Computed values

Cs3Cu2Cl5 (Pnma) was studied in DFT-r2SCAN, where its mass per unit volume equals 3.64 g cm⁻³, its decomposition energy (negative if stable) equals -3 meV/atom and its E$_{coh}$ equals 3.25 eV per atom.
Within r2SCAN+rVV10, AsS3 (I213) is found to have an average volume per atom of 25.1 A^3/atom.
Within r2SCAN+rVV10, hexagonal MgHf (P$\bar{6}$m2) is found to have an average volume per atom of 22.3 A^3/atom.
Within r2SCAN+rVV10, harmonic, tetragonal Li$_{4}$Sn (I4/m) is found to have a lowest zone-centre optical mode frequency calculated with r2SCAN (negative if imaginary) of 178 cm⁻¹, a r2SCAN wavenumber of the highest optical mode at Γ excluding the non-analytical term of 384 cm⁻¹, a min. cell-doubling phonon freq. (r2SCAN, imaginary as negative) of 34 cm⁻¹, a frequency of the leading phonon instability in r²SCAN (negative, 0 if no mode is unstable) of 0 cm⁻¹, a highest phonon frequency calculated with r2SCAN of 396 cm⁻¹ and an average phonon frequency ⟨ω⟩ calculated with r2SCAN of 243 cm⁻¹.
rhombohedral RbGaSe$_{3}$ (R$\bar{3}$) was studied in DFT-HSE06, where its calculated bandgap energy equals 2.56 eV.
Within DFT-r2SCAN, tetragonal LiB$_{4}$ (I$\bar{4}$2m) is found to have a mass per unit volume of 2.24 g cm⁻³, an E$_{coh}$ of 5.08 eV per atom and a DOS(E$_{F}$) of 0.173 per eV per atom.
trigonal Ni$_{2}$Sn$_{5}$ (P$\bar{3}$m1) was studied in DFT-r2SCAN, where its K$_{0}$ equals 71 GPa.
monoclinic Na$_{2}$LiYIn$_{2}$S$_{6}$ (C2/m) was studied in DFT-r2SCAN, where its shear modulus equals 32 GPa and its Young's modulus E equals 79 GPa.
Within DFT-r2SCAN, the (110) surface of Sc3Rh5B2 (P4/mbm) is found to have a surface energy of 2.24 J/m2.
Within DFT-r2SCAN, Y2AuAl (Fm-3m) is found to have a magnetic moment of 0.00 μB per atom.
The (001) surface of SmRuGe (P4/nmm) was studied in DFT-r2SCAN, where its surface energy equals 0.61 J/m2.
Within DFT-PBEsol, tetragonal Ti$_{4}$MoB$_{2}$HSe (I4/mcm) is found to have an average volume per atom of 11.5 A^3/atom.
ZrIr2Zn (Fm-3m) was studied in DFT-r2SCAN, where its K$_{0}$ equals 221 GPa.
triclinic Sb$_{3}$AsO$_{6}$ (P$\bar{1}$) was studied in HSE06+D3, where its calculated direct gap E$_{g}$^dir equals 3.20 eV, its calculated SOC-corrected band gap equals 3.19 eV, its mass per unit volume equals 5.65 g cm⁻³ and its decomposition energy (negative if stable) equals 17 meV/atom.
Within DFT-r2SCAN, hexagonal W$_{2}$Re$_{5}$CN$_{2}$ (P$\bar{6}$m2) is found to have a shear modulus of 205 GPa and a Young's modulus E of 526 GPa.
A neutral Ag-site vacancy in cubic Ag$_{6}$VCl$_{8}$ (Fm$\bar{3}$m) (Ag-rich) was studied in r2SCAN+rVV10, where its formation energy equals -0.24 eV.
A (101)-oriented surface of monoclinic PtIn (C2/m) was studied in DFT-r2SCAN, where its electron work function equals 4.60 eV.
Within r2SCAN+U+rVV10, a (100)-oriented surface of orthorhombic CuTcO$_{4}$ (Pna2$_{1}$) (remark: perhaps lowered by a distortion) is found to have a surface energy of 0.34 J/m2.
CsAgHfTe2S (P21/m) was studied in r2SCAN+rVV10, where its K$_{0}$ equals 32 GPa.
Within DFT-HSE06, monoclinic La$_{12}$Nb$_{3}$ReO$_{28}$ (Pm) is found to have an average volume per atom of 15.0 A^3/atom.
Within DFT-r2SCAN, the (10-11) surface of CaTi2MoN4 (P63/mmc) (remark: perhaps lowered by a distortion) is found to have a surface energy of 1.28 J/m2.
monoclinic In$_{8}$Ge$_{7}$O$_{24}$(CO$_{4}$) (Cm) was studied in DFT-r2SCAN, where its E$_{f}$ equals -1.76 eV per atom.
Within r2SCANh, triclinic Ag$_{12}$Hg$_{6}$SnGe$_{6}$S$_{23}$ (P1) is found to have a magnetic moment of 0.00 μB per atom.
rhombohedral Sr$_{2}$Mg$_{3}$Se$_{5}$ (R$\bar{3}$m) was studied in r2SCAN+rVV10, where its E$_{f}$ equals -1.78 eV per atom.
Within MS2, interstitial H in CuBe5 (F-43m) (remark: in a cell of 24 atoms) is found to have an interstitial hydrogen binding energy of -1.18 eV and a ΔV on adding one H atom of 3.9 Å³.
Within DFT-HSE06, orthorhombic NaMgSbO$_{4}$ (Pbcn) is found to have a calculated direct gap E$_{g}$^dir of 4.53 eV and a calculated SOC-corrected band gap of 4.53 eV.
monoclinic ZrTaS$_{4}$ (P2/m) was studied in rev-vdW-DF2, where its average volume per atom equals 20.6 A^3/atom.
Ag3VO4 (C2/c) was studied in r2SCAN+rVV10, where its splitting between the lowest and next conduction bands at the conduction band minimum equals 1.07 eV, its smallest energy separation to the next band among states near the valence band maximum equals 0.40 eV, its minimum eigenvalue of the hole effective-mass tensor equals 0.70 m_0, its m$_{h}$* along the heaviest direction equals 2.83 m_0, its absolute VBM offset between spin channels equals 0.00 eV and its vertical energy spacing from the valence band edge to the next band below equals 0.71 eV.
trigonal TaNbSnC (P$\bar{3}$m1) (no spin) was studied in DFT-r2SCAN, where its calculated bandgap energy equals 0.00 eV.
Within DFT-PBEsol, Ba3CrO5 (P4/mmm) (remark: the magnetic order is undecided) is found to have a maximum local magnetic moment of 1.59 μ_B, a net magnetization of 0.17 T, a magnitude of the spin polarization at the Fermi level of 100 % and an energy gain of the FM state over the most stable alternative spin configuration of 1 meV per magnetic atom.
The (331) surface of half-Heusler TiNiGe (F-43m) (no spin) was studied in r2SCAN+rVV10 (remark: may be polar), where its surface energy equals 2.65 J/m2.
Within DFT-r2SCAN, hexagonal GdHS (P$\bar{6}$m2) is found to have a mass per unit volume of 6.71 g cm⁻³, a decomposition energy (negative if stable) of -86 meV/atom and an E$_{coh}$ of 4.84 eV per atom.